With HSE06, we obtain for the complex formed by interstitial Co and a substitutional In dopant in diamond cubic Si (charge 0, spin 1, about C3v symmetry, nucleus: In with 4 Si at 2.47 to 2.59 Å and 1 Co at 2.57 Å, part of the defect, 2.57 Å from the atom with the most spin) (remark: the isotropic part lacks core polarization) a principal ¹¹⁵In hyperfine value (smallest in size) of 6.78 MHz, a principal ¹¹⁵In hyperfine value (middle in size) of 6.78 MHz and a principal ¹¹⁵In hyperfine value (largest in size) of -17.8 MHz.
Calculations on Ag on In's site in bixbyite In2O3 in Ia-3 (charge +1, spin 1/2, on the In site with 6 O at a mean 2.18 Å, about Ci symmetry, nucleus: In with 6 O at 2.11 to 2.22 Å, 3.84 Å from the atom with the most spin, mean of 2 alike) with HSE06 (remark: the isotropic part lacks core polarization) yield a principal ¹¹⁵In hyperfine value (smallest in size) of -6.80 MHz, a principal ¹¹⁵In hyperfine value (middle in size) of -8.69 MHz and a principal ¹¹⁵In hyperfine value (largest in size) of -8.85 MHz.
With HSE06, we obtain for a Ga dopant on a P site in cubic InP in F4̄3m, No. 216 (charge 0, spin 1, about C3v symmetry, nucleus: In with 4 P at 2.56 Å, 6.46 Å from the atom with the most spin, mean of 6 alike) (remark: the ground state is unsure; the isotropic part lacks core polarization) a principal ¹¹⁵In hyperfine value (smallest in size) of 15.3 MHz, a principal ¹¹⁵In hyperfine value (middle in size) of 15.9 MHz and a principal ¹¹⁵In hyperfine value (largest in size) of 26.9 MHz.